Simulation summary

compound & space group & method & result & observed \\
\hline
LaSmSiO5 & P21/c & r2SCAN meta-GGA & density 5.92 g/cc; energy relative to competing phases -3 meV atom⁻¹ & density 6.1 g/cm³ (solid solution) \\
Ba2MnTaO6 & P4_2/mmc & r2SCAN meta-GGA & density 7.54 g/cc; energy relative to competing phases 19 meV atom⁻¹; cohesive energy of the solid 6.24 eV per atom; DOS at E_F 0.08 per eV per atom & - \\